r2SCAN+rVV10 run on In2SnO2 in I4/mmm finished: formation enthalpy = -0.94 eV/atom
r2SCAN+rVV10 run on Cu₄(SO₄)Te in P1, no. 1 finished: formation enthalpy = -0.72 eV/atom
r2SCAN run on TiCrSi2 in P4/mmm finished: formation enthalpy = -0.28 eV/atom
r2SCAN+rVV10 run on Pd₃InAs₃ in Cmc2₁, no. 36 finished: formation enthalpy = -0.37 eV/atom
r2SCAN+rVV10 run on ZnIn₂SnSb₄ in I4̄2m, no. 121 finished: formation enthalpy = -0.14 eV/atom
r2SCAN run on BeCN₂ in Cmc2₁, no. 36 finished: formation enthalpy = -0.60 eV/atom
r2SCAN+U run on V2(SO4)3 in R-3 finished: formation enthalpy = -1.86 eV/atom
r2SCAN+rVV10 run on SnGe₂Sb in P3̄m1, no. 164 finished: formation enthalpy = 0.03 eV/atom
r2SCAN run on RbSnBi in P6₃mc, no. 186, non-spin-polarized finished: formation enthalpy = -0.35 eV/atom
r2SCAN run on Nb₃V₂Mn₇ in R3m, no. 160 finished: formation enthalpy = -0.01 eV/atom
r2SCAN+rVV10 run on Cu₅P₂ in Ibam, no. 72, non-spin-polarized finished: formation enthalpy = -0.04 eV/atom
r2SCAN run on CaSn₂Se₄F₂ in P3̄m1, no. 164 finished: formation enthalpy = -1.62 eV/atom